Computed values

## KMgSb (#129)
HSE06 results
theoretical VBM–CBM gap: 1.97 eV